Simulation summary

formula  symmetry  case  measured  theory  remark  result
Cu(CH3C(O)CHC(CH2)O) on the Cu(111) surface  -  -  -  optB88-vdW//rev-vdW-DF2  the same calculation in rev-vdW-DF2 missed its lab check  formation energy relative to Cu(s), CH4(g), H2O(g) and H2(g) 5.81 eV
gas-phase reaction AsMe2(OEt) → AsMe2 + OEt  -  -  -  CCSD(T)//PBE0-D3(BJ)  not checked against measurements  enthalpy of bond dissociation at 298 K 304.5 kJ mol⁻¹
O vacancy with 2 N in place of 2 O beside it near the interface of amorphous Al2O3 on bixbyite In2O3(001)  -  depth in a-Al2O3 = 0.1 Å, relative to interface 1  -  r²SCAN  one site in one model; shallow levels aren't counted; includes a wider rearrangement of the stack  thermodynamically stable charge state q at EF = Ev of bixbyite In2O3 2 e; equilibrium charge state (EF at the CBM of bixbyite-type In2O3) 0.00 e
gaseous Mo(NtBu)2Me2  -  -  -  PBE0-D3(BJ)  -  d(Mo-N), centre to ligand 1.726 Å; d(Mo-C), centre to ligand 2.122 Å; IAO atomic charge at the Mo center 1.32 e; q(Mo) of the central atom from Bader analysis 2.10 e
amorphous multicomponent oxide with In, Ga and Zn cations in a mole ratio of 1:4:1  -  Ga atom (neighbours O at 1.81, 1.85, 1.87 and 1.90 Å; nearest metal Ga at 3.19 Å; 6.79 Å from the defect) at an O vacancy holding one H (charge 0; as H on metal; the missing O was bonded to 1 In, 2 Ga and 1 Zn; nearest metals Ga at 1.8 Å, Zn at 2.1 Å, In at 2.3 Å, Ga at 2.5 Å and Ga at 3.5 Å)  -  HSE06 on r²SCAN geometries  not checked against measurements; a learned potential made the glass; it may ionize in a larger cell; this method's Ga and In couplings were 30 to 70% too small in two measured radicals; the isotropic part lacks core polarization; this form is never the stable one in HSE06  ⁶⁹Ga isotropic hyperfine coupling constant 189 MHz; ⁶⁹Ga principal hyperfine coupling (smallest in magnitude) 185 MHz; ⁶⁹Ga hyperfine principal value (intermediate in magnitude) 185 MHz; ⁶⁹Ga hyperfine coupling Azz (largest-magnitude principal value) 197 MHz
SH-decorated oxygen vacancy close to the a-SiO2/a-InGaZnO4 interface in model 2  -  depth in a-InGaZnO4 = 0.5 Å, relative to interface 1  -  r²SCAN  one site in one model; includes a wider rearrangement of the stack; a lower structure may be missing; the passivant doesn't stay bonded at the defect; not checked against measurements  passivation reaction energy (negative if exothermic) exchanging atoms with orthorhombic S8 and H2 molecules (Fermi level at mid-gap of amorphous InGaZnO4) -1.80 eV; passivation energy relative to H2S less 1/2 H2, EF at midgap of amorphous InGaZnO4 (negative if exothermic) -1.52 eV
polar orthorhombic (Pca21) ZrO2 with Sc on 12.5% of the cation sites and compensating vacancies on 3.12% of the O sites  -  stress-free, one quasi-random Zr28Sc4O62 cell, lowest unconstrained path found for polarization reversal in 32 formula units  -  r²SCAN  not checked against measurements; the polar phase is strongly distorted  energy barrier for polarization reversal 10.3 meV per formula unit
the aqueous cleavage of the Si-N bond of Si(OH)3-N(SiH3)2 (a cluster model of silicon nitride) by H3PO4 with H3O⁺  -  3 further explicit waters, etchant at 1 mol/L, its parts already together, associative path  -  r²SCAN-D4/SMD//B3LYP-D4  this method missed its lab check; ωB97M-V's Si-N barriers are far below those from measured etch rates  effective activation Gibbs energy at 25 °C (maximum rise above the lowest preceding minimum, reactants included) 52.1 kJ mol⁻¹; log10 of the reaction rate per bond in 1/s from the Eyring equation at 25 °C with the preassociated etchant complex at 1 M 3.7
gaseous iodine pentafluoride (IF5)  -  F atom (bonded to I; F-I 1.89 Å; one of 4 alike), in the isolated-molecule limit  -  RPBE ΔSCF on r²SCAN+rVV10 geometries  -  F 1s binding energy (referenced to the vacuum level, calibrated to one measured line) 692.62 eV; chemical shift ΔEb of the fluorine 1s binding energy relative to fluorine bonded to hydrogen in HF vapour -1.69 eV
freestanding HfO2 membrane with (011) faces and 8 cation layers, derived from the monoclinic P21/c polymorph  -  1 H2O(ads) per side per cell, cell area 37 Å²  -  LDA on r²SCAN+rVV10 geometries  not checked against measurements  formation energy relative to monoclinic P21/c bulk and gas-phase H2O at 0 K 224.4 meV per cation
beta-silicon nitride  -  As-for-N substitution (As_N), at the N site with 3 Si neighbors (average distance 1.74 Å), spin moment 0 μB in the -2 charge state and 1 μB in the -3 charge state  -  DD-r²SCAN  it has rearranged away from the named sites; one charge is never the lowest (negative U); such values missed their lab check  emission FWHM at 0 K for hole capture in charge state -3 0.45 eV
the gas-phase ion-pair formation e⁻ + BaI2 → BaI⁺ + I⁻ + e⁻  -  -  -  r²SCAN-D4//ωB97X-D3(BJ)  not checked against measurements  thermochemical threshold Eth(0 K) 5.79 eV
Ti2Rh  I4/mmm  -  -  RPBE  not checked against measurements  ρ₀λ product along a (constant mean free path approximation) 13.2 ×10⁻¹⁶ Ω m²; (ρ₀λ)_c, constant mean free path 21.8 ×10⁻¹⁶ Ω m²; orientation-averaged ρ₀λ figure of merit in the constant-mean-free-path approximation 15.2 ×10⁻¹⁶ Ω m²
Ge–Si bond cleavage in GeH2(SiH3)-SiH3 (a cluster model of SiGe) by NH3 in aqueous solution  -  3 additional explicit water molecules, 1 M etchant, direct pathway without adduct formation  -  ωB97M-V/SMD//B3LYP-D4  this method missed its lab check; ωB97M-V's barriers for Ge and SiGe are far above those from measured etch rates  effective activation Gibbs energy at 25 °C (maximum rise above the lowest preceding minimum, reactants included) 176.1 kJ mol⁻¹; log10 k (Eyring, per bond, k in s⁻¹, 25 °C, 1 M etchant) -18.1; Eyring log(k2/M⁻¹ s⁻¹) per bond at 25 °C and infinite dilution -18.1
silicon adatom on the mixed lutetium–silicon termination of CrB-type LuSi(001)  -  ideal, unreconstructed surface  -  RPBE + transition-state theory with r²SCAN vibrations  the same calculation in r2SCAN missed its lab check on pure metals' adatoms; this ideal face wouldn't be stable in equilibrium  log10 D_defect (cm²/s) at 300 °C, ⊥ [100] -15.7
clean amorphous InGaZnO4  -  N atom (bonded to 2 C and Zr, and to Zn of the surface) of intact adsorbed ZrCp(NMe2)3, adsorption density 0.86 nm⁻²  -  r²SCAN on r²SCAN+rVV10 geometries  one small patch, and a learned potential made the glass; at best metastable, as a reacted form is lower  ground-state Bader charge of N -1.26 e; final-state partial charge on N from Bader analysis, including the charge of the core hole -1.20 e; screening electrons gained by the adsorbate with the core hole (Bader count, which overstates charge transfer) 0.24
hexagonal pentatitanium trisilicide (Ti5Si3)  P6_3/mcm  (10-10) surface plane, outer planes as cut: Si2/Si2/Ti2/Ti2 at depths of 0.0/1.4/1.8/2.3 Å  Ti5Si3 (P63/mcm): work function 3.71 eV  rev-vdW-DF2  not checked against measurements  workfunction 5.19 eV
amorphous multicomponent oxide with In, Ga and Zn cations in a mole ratio of 3:1:1  -  In atom (bonded to 5 O at 2.05 to 2.47 Å), defect-free quenched configuration #1  -  r²SCAN with semicore states  such values missed their lab check, which had only other elements; a learned potential made the glass; the sign means little, as η is near 1  quadrupole coupling constant C_Q of ¹¹⁵In 219 MHz
SiPh(OMe)3 adsorbed on Si(100)-(2×1), with one OH and one H on each dimer, and every OH on the same side of the row  -  molecular adsorption, coverage 0.42 nm⁻²  -  rev-vdW-DF2//r²SCAN+rVV10  not checked against measurements  adsorption energy E_ads (negative = exothermic) -0.87 eV
3C-silicon carbide  -  Al-for-Si substitution (Al_Si), using elemental reference phases for the atomic chemical potentials  -  rev-vdW-DF2 with HSE06 band edges  not checked against measurements  defect formation energy E^f for a mid-gap Fermi level 1.33 eV; most stable charge state with the Fermi level at midgap -1 e
clean wurtzite ZnO(10-10) surface  -  reaction Zn* + Hacac(g) → Zn(acac)* + H* (on O) at a top Zn atom (originally bonded to 3 O), 1.34 nm^2 surface supercell  -  r²SCAN+rVV10  not checked against measurements  ligand uptake energy (negative = exothermic) -2.41 eV
bare Mo(110) slab  -  MoO2Cl2 adsorbed on a full inhibitor layer of hexamethyldisilazane (bound by SiMe3(NHSiMe3) → SiC3H10N* + SiC3H9*; 1.3 per nm²), simulation cell cross-section 1.54 nm²  -  transition-state theory on optB88-vdW//r²SCAN+rVV10  not checked against measurements; the adsorbed precursor is ionized, so this holds only at about one per cell; with estimated vibrations  activation energy for molecular desorption from the Arrhenius equation at 400 °C 0.52 eV; decadic logarithm of the molecular desorption rate constant in s⁻¹ at 250 °C 11.4; decadic logarithm of the molecular desorption rate constant in s⁻¹ at 400 °C 12.5; decadic logarithm of the molecular desorption rate constant in s⁻¹ at 550 °C 13.2
bare W(100)  -  one impact of a neutral 15 eV He atom, incident along the normal, on a line that passes 0.81 Å from W at the top and 1.67 Å from W 1.5 Å below the top, slab at 0 K, depths below the host's highest atom, negative above it  -  r²SCAN molecular dynamics  one trajectory, not a mean  kinetic energy of the target slab 76.4 fs into the simulation 0.30 eV
tetragonal diplatinum silicide (Pt2Si)  I4/mmm  Si self-interstitial (Si_i)  -  RPBE  the same calculation in r2SCAN missed its lab check on diffusion in compounds  activation energy for migration within the ab plane 1.06 eV; sum of defect formation energy and basal-plane migration barrier, stoichiometric crystal at 300 °C 3.82 eV
a-TiO2 (4.1 OH/nm²)  -  reaction O-H* + Ru(EtCp)2 → O-Ru(EtCp)* + EtCpH (Ru(EtCp)2 = bis(ethylcyclopentadienyl)ruthenium) at a full inhibitor layer of acetylacetone (enol) (bound by Hacac + OH* → C5H7O2* + H2O; 2.0 per nm²), less one molecule per cell,, simulation cell cross-section 1.46 nm²  -  r²SCAN+rVV10  one patch of a glass that a learned potential made  net Bader charge of the reacting Ru atom at the TS 0.77 e; net Bader charge of the reacting C atom at the TS -0.20 e
the aqueous conversion of [TiO(C2H4NO2)(OH)3(H2O)]²⁻ (octahedral, singlet, ligand bound by 1 amine N) to [TiO(C2H4NO2)(OH)3]²⁻ (trigonal bipyramidal, singlet, ligand bound by 1 amine N)  -  balanced by liquid water; ligand, in any protonation state: glycinate  -  ωB97M-V/SMD//B3LYP-D4 with 12 explicit outer waters and a learned potential's vibrations  not checked against measurements; unsure by about 10 kJ/mol  standard ΔG at 25 °C 22.0 kJ mol⁻¹
isolated neutral Si–Sb atom pair  -  lowest-lying state found, unrestricted orbitals  -  scalar-relativistic r²SCAN  the basis may hold a barely bound electron too tightly; spin-contaminated, so the true ground state's may differ  2M_S at R = 0.4 Å 1
H_i defect in amorphous Ga-Zn oxide, cation ratio Ga:Zn = 2:1  -  charge -1 (hydroxyl), O–Ga bond lengths 2.00 and 2.14 Å, O–Zn 2.14 Å, H to next O 2.01 Å  -  r²SCAN  a learned potential made the glass; this method's wavenumbers just missed their lab check  O-H stretching frequency in the harmonic approximation 3527 cm-1; O-H bond length 0.976 Å; H Bader charge 0.60 e
surface reaction SiH2OC(CH3)(CHC(CH3)(O))(ads) → SiHOC(CH3)(CHC(CH3)(O))(ads) + H(ads) on PtSi(011) with Si termination (b < a < c setting)  -  -  -  RPBE//rev-vdW-DF2  an earlier saddle may be higher; no saddle was found on the path; the top lies below the separated reactants or products  energy of the highest point on the proposed path relative to the adsorbed reactant -0.10 eV
an isolated pair of neutral N and Ag atoms  -  lowest electronic state found, head-on collision, by centre-of-mass energy  -  scalar-relativistic ωB97M-V  not checked against measurements  distance of closest approach r0 at E = 1000 eV 0.4357 Å; distance of closest approach r0 at E = 3000 eV 0.2813 Å
Rh_i in amorphous Ru50Ti50  -  relaxed from the largest voids, site-averaged  -  r²SCAN  this method missed its lab check; a learned potential made the glass; single hops understate the barrier to diffusion  lowest single-hop migration barrier 1.25 eV
α-quartz SiO2(0001) with 9.7 geminal silanols per nm²  -  ordered monolayer of the silanetriol C12H25F3O3Si (O-H* + R-Si(OH)3 → O-Si(OH)2R* + H2O, R = 12,12,12-trifluorododecyl)  -  optB88-vdW on rev-vdW-DF2 geometries  this kind of calculation missed its lab check; the silanes aren't cross-linked; at one density or more, includes a rearrangement of the surface  preferred areal density based on per-molecule energy (3.25 versus 4.87) 3.25 molecules/nm²